Computed values

An ultrathin sheet of ZrSSe (No. 156) (1-layer slab) was studied in vdW-DF-C09 (remark: doubtful), where its VBM depth below vacuum equals 5.72 eV.
Within r2SCAN+rVV10, the (11-20) facet of ordered Ge0.25Si0.75 (No. 160) (3.9 Å slab, dangling bonds saturated with H) is found to have a VBM depth below vacuum of 5.18 eV.
Within PBE, a (10-11)-oriented slab of sodium niobate (roughly 9 Å in thickness, outermost O sites occupied by Se) is found to have a VBM depth below vacuum of 6.22 eV.
Within PBEsol+D3(BJ), the neutral Sn_Mg defect in a sheet of Mg2SnBr6 (cell size N_atoms = 27) is found to have a VBM depth below vacuum of 6.32 eV.
Within PBEsol, the (100) facet of ordered NaCl0.6Br0.4 (No. 12) (9.1 Å slab) is found to have a VBM depth below vacuum of 6.42 eV.
Within PBE, an ultrathin sheet of WSSe (No. 6) (layer count 3) (remark: doubtful) is found to have a VBM depth below vacuum of 4.20 eV.
The (010) facet of ordered In0.25Ga0.25Al0.5N (No. 8) (6.4 Å slab) was studied in PBE+D3(BJ), where its VBM depth below vacuum equals 5.64 eV.
An ultrathin sheet of cadmium chloride (No. 166) (layer count 3) was studied in PBE+D3(BJ), where its VBM depth below vacuum equals 7.96 eV.